SnMg2GeN4 (space group Pc, No. 7) | DFT (PBEsol) | orientationally averaged effective hole mass (harmonic average) 0.500 m_e | Hill shear modulus 71.12 GPa | Young's modulus E in the Hill approximation 182.4 GPa | frequency of the highest optical mode at Γ in the computed cell 715.1 1/cm | enthalpy of mixing ΔH_mix from the Pna21 end members MgGeN2 and MgSnN2 5.132 meV per atom | Hill-averaged Poisson ratio 0.282
Cs4Sn4Br5Cl7 (space group Pm) | r²SCAN+D3(BJ) (remark: doubtful) | orientationally averaged effective hole mass (harmonic average) 2.479 m_e
BaPdF6 (space group Fm-3m) | EV93 (remark: doubtful) | orientationally averaged effective hole mass (harmonic average) 7.317 m_e
Li3F2Cl (space group P-3m1) | WC (remark: doubtful) | orientationally averaged effective hole mass (harmonic average) 0.815 m_e
AuSr2P (space group R3m, No. 160) | DFT (r2SCAN) (remark: doubtful) | orientationally averaged effective hole mass (harmonic average) 1.656 m_e
Rb2GeCl2Br4 (space group C2/m) | DFT (PBEsol) (remark: doubtful) | orientationally averaged effective hole mass (harmonic average) 0.990 m_e
CaCu2SiS4 (space group I-42m) | DFT (r2SCAN) | orientationally averaged effective hole mass (harmonic average) 0.846 m_e
Zn2Cd2MgPbSe6 (space group Cm, No. 8) | hybrid DFT (HSE06) (remark: doubtful) | orientationally averaged effective hole mass (harmonic average) 1.522 m_e
Zn5SeS3Te (space group Cm, No. 8) | DFT (PBEsol) | orientationally averaged effective hole mass (harmonic average) 0.423 m_e | Hill shear modulus 30.82 GPa | Young's modulus E in the Hill approximation 80.37 GPa | frequency of the highest optical mode at Γ in the computed cell 323.3 1/cm | enthalpy of mixing ΔH_mix from the Imm2 end members Zn5Se4Te and Zn5S4Te 3.410 meV per atom | Hill-averaged Poisson ratio 0.304
HgCd3S3Se (space group Amm2, No. 38) | MS0 | orientationally averaged effective hole mass (harmonic average) 0.262 m_e
B2NP (space group P-4m2, No. 115) | GFN1-xTB (tight binding) | orientationally averaged effective hole mass (harmonic average) 0.402 m_e | Hill shear modulus 190.8 GPa | Young's modulus E in the Hill approximation 450.6 GPa | elastic modulus C11 512.4 GPa | elastic modulus C12 48.35 GPa
Rb2AuBr (space group R-3m) | GAM | orientationally averaged effective hole mass (harmonic average) 2.628 m_e | Hill shear modulus 5.78 GPa | Young's modulus E in the Hill approximation 14.86 GPa | elastic modulus C11 18.77 GPa | elastic modulus C12 6.45 GPa